MgGdCu2 (Fm-3m) by HISS => lowest ω_opt(Γ) (< 0 if imaginary) 85.12 cm-1
PbGe₃ (R3̄m) by PBEsol => lowest ω_opt(Γ) (< 0 if imaginary) 24.62 cm-1